Computed values

When an O vacancy (V_O) in scandium indium oxide (ScInO₃) [R3̄, No. 148] is calculated with r2SCAN with HSE06 band edges (remark: further charges may be stable), the zero phonon line (hole capture at charge +1) is 2.72 eV, the relaxation energy (hole capture at charge +1) is 1.06 eV, the mean phonon energy (hole capture at charge +1) is 44 meV, the lower bound on the Huang Rhys factor (hole capture at charge +1) is 24.0, the classical barrier to nonradiative capture (hole capture at charge +1) is 0.65 eV and the emission peak if radiative (hole capture at charge +1) is 1.66 eV.

When the (0 0 1) surface plane of O6 Pd1 Se2 [P2₁/c, No. 14] (outermost layer a half-occupied layer of O, subsurface a half-occupied layer of O and Se) is calculated with r²SCAN, the surface energy is 0.8 J/m².

When the (0001) surface plane of vanadium gallium carbide (V₄GaC₃) [P6₃/mmc, No. 194] (outermost layer Ga, subsurface V) is calculated with r²SCAN, the work function is 4.3 eV.

We ran r²SCAN on the (001) surface of EuPdIn2 [Cmcm] (ending in In over EuPd) and found that its outer atoms move out from slab middle (In) is -0.07 Å.

We ran HSE on a Si vacancy (V_Si) in As1 P1 Si1 Zn1 [I2₁2₁2₁, No. 24] (remark: further charges may be stable) and found that its transition level above valence band (+2/+1) is 0.31 eV, its transition level below conduction band (+2/+1) is 1.50 eV, its transition level above valence band (+1/0) is 0.49 eV, its transition level below conduction band (+1/0) is 1.32 eV, its transition level above valence band (0/-2) is 1.49 eV and its transition level below conduction band (0/-2) is 0.32 eV.

We ran r2SCAN with HSE06 band edges on interstitial Be (Beᵢ) in Be2 Se1 Te1 [I4̄2d, No. 122] and found that its zero phonon line (hole capture at charge +1) is 1.61 eV, its relaxation energy (hole capture at charge +1) is 0.74 eV, its emission peak if radiative (hole capture at charge +1) is 0.87 eV and its emission width at 300 K (hole capture at charge +1) is 0.49 eV.

We ran HSE on W migration by the interstitial mechanism in In2O3 (bixbyite, charge +4) (remark: In r2SCAN a form with the displaced host atom further from the guest, or the host further rearranged, lies up to 1.2 eV below the lowest compact form; If the spin changes on the way, to 2 unpaired electrons, the barrier in r2SCAN could be as low as 1.58 eV; If the spin changes on the way, to 2 unpaired electrons, the barrier in HSE06 could be as low as 1.50 eV; this method missed its lab check) and found that its migration barrier (in all three dimensions) is 1.92 eV.

When a C-on-B antisite (C_B) in B2 C2 Ca1 [I4/mcm, No. 140] (under the most favorable growth conditions for the defect) is calculated with r2SCAN with HSE06 band edges, the formation energy with Fermi level at valence band top (charge +1) is -0.35 eV and the formation energy with Fermi level at valence band top (charge 0) is 0.62 eV.

We ran r2SCAN+rVV10 on the (0 1 1) surface plane of titanium tin oxide (TiSnO₃) [P2₁/m, No. 11] (outermost layer Sn, subsurface O) and found that its tensile surface stress averaged over directions is 0.9 N/m.

When the (1 0 0) surface plane of calcium tin oxide (Ca₃Sn₂O₇) [Cmc2₁, No. 36] (outermost layer O, subsurface Ca) is calculated with r²SCAN, the outer atoms move out from slab middle (O) is -0.02 Å.

We ran r2SCAN with HSE06 band edges on In on S's site in AuInS [P21/c] (remark: further charges may be stable) and found that its transition level above valence band (0/-1) is 1.12 eV and its transition level below conduction band (0/-1) is 0.26 eV.

When a H interstitial defect (Hᵢ) in barium hexafluoroantimonate (BaSb₂F₁₂) [P1̄, No. 2] is calculated with HSE (remark: further charges may be stable), the transition level above valence band (+1/-1) is 5.35 eV and the transition level below conduction band (+1/-1) is 2.04 eV.

We ran DD-RSH-CAM on a Se-for-Br substitution (Se_Br) in Br1 O4 Y3 [Cmcm, No. 63] and found that its transition level above valence band (+1/0) is 1.44 eV, its transition level below conduction band (+1/0) is 5.75 eV, its transition level above valence band (0/-1) is 2.93 eV and its transition level below conduction band (0/-1) is 4.26 eV.

When a Co-for-Mg substitution (Co_Mg) in magnesium aluminum titanium oxide (MgAl₂TiO₆) [R3, No. 146] is calculated with r2SCAN with HSE06 band edges, the emission width at 300 K (electron capture at charge +2) is 0.59 eV.

When the (010) surface of orthorhombic ZnGeN2 [Pna21] (ending in N over ZnGe, from the bulk band edges) is calculated with HSE, the electron affinity is 3.5 eV.

We ran r2SCAN with HSE06 band edges on a Li-on-Ca antisite (Li_Ca) in B2 Ca1 Li4 O6 [Pnnm, No. 58] (remark: further charges may be stable) and found that its unpaired electrons (charge 0) is 1 and its unpaired electrons (charge -1) is 0.00.